{"compound": "(1 1 0)-oriented tetragonal WFePt₂ surface", "space_group": "P4/mmm, No. 123", "system": "5.8 Å slab", "method": "PBEsol", "calculated Eg [eV]": 0.0}
{"compound": "trigonal Sr₃Mn₂FeO₉", "space_group": "P3m1, No. 156", "system": "Vac_{Mn}[0] defect (site 1 of 2), 45-atom cell, μi = μi(pure element)", "method": "r2SCAN", "remark": "doubtful", "formation energy [eV]": 7.5}